How well do first-principles methods describe SmCu2Sn2 (P4/nmm)?

Lattice constant c
- lab: 10.095 Å (CaBe2Ge2 type)
- calculated, DFT-PBEsol: 10.49 Å

Lattice constant a
- lab: 4.401 Å (CaBe2Ge2 type)
- calculated, DFT-PBEsol: 4.428 Å